Computed values

Crystal	Symmetry	Case	Functional	Remark	Fault energy per unit area [mJ/m²]
Si	P6₃/mmc, No. 194	(0001) I2 intrinsic stacking fault	r²SCAN with an RPA correction	-	-75.9
GaN	F-43m	extrinsic stacking fault on (111)	PBEsol on r²SCAN geometries	not checked against measurements	-47.4